At the r2SCAN meta-GGA level, monoclinic FeGeNi2 [P2_1/m, #11] shows an electrons per atom (filled shells, Ge 4p) of 3.3 and a band centre from the Fermi level (filled shells, Ge 4p) of -4.81 eV. According to r2SCAN meta-GGA, monoclinic FeNi [C2/m, #12] has a formation energy of -0.03 eV per atom. According to r2SCAN meta-GGA, orthorhombic Ge4Pd4Y3 [Immm, #71] has an interband ε2 (3 eV) of 8.5 and an interband ε2 (5 eV) of 7.8. At the r2SCAN meta-GGA level, monoclinic B2Ir2Rh [P2_1/m, #11] shows a permittivity at 633 nm (ε1) of 1.3 and a permittivity at 633 nm (ε2) of 20. At the r2SCAN+rVV10 level, orthorhombic Ca2GaInSe5 [Cmc2_1, #36] shows an energy above hull of 37 meV/atom, a cohesive energy of 4.01 eV/atom and a density of 4.99 g/cm³. At the r2SCAN+rVV10 level, tetragonal BaInNSr2 [P4/mmm, #123] shows a mean Bader basin volume (Ba) of 29.9 Å³, a mean Bader basin volume (Sr) of 22.1 Å³, a mean Bader basin volume (In) of 58.3 Å³ and a mean Bader basin volume (N) of 21.8 Å³. At the HSE06 hybrid DFT level, GaCr4Te8 [F-43m] shows a theoretical band gap of 0.00 eV. According to r2SCAN shifted to the HSE06 gap, orthorhombic Cl2CuF2K2 [Cmce, #64] has a refractive index at long wavelengths of 1.60, an electronic permittivity of 2.57, a refractive index at 589 nm of 1.63, a birefringence at long wavelengths of 0.073, a birefringence at 589 nm of 0.075 and a Abbe number of 29. At the HSE06 hybrid DFT level, rhombohedral AmEuO4 [R-3m, #166] shows a theoretical least direct gap of 1.18 eV. At the r2SCAN+SOC level, tetragonal Au3O2Rb7 [I4/mmm, #139] shows a valence spin splitting of 0.00 meV, a valence spin splitting coefficient α of 0.00 eV Å, a conduction spin splitting of 0.00 meV and a conduction spin splitting coefficient α of 0.00 eV Å. At the r2SCAN meta-GGA level, monoclinic Cu2PdSc8 [C2/m, #12] shows a states at the Fermi level per eV per atom of its element (Sc 3d) of 0.64, a states at the Fermi level per eV per atom of its element (Pd 4d) of 0.23 and a states at the Fermi level per eV per atom of its element (Cu 3d) of 0.061. According to r2SCAN meta-GGA, cubic Al3CNb3 [Fd-3m, #227] has a nearest neighbours (Nb–C) of 2.22 Å and a nearest neighbours (Al–Al) of 2.58 Å.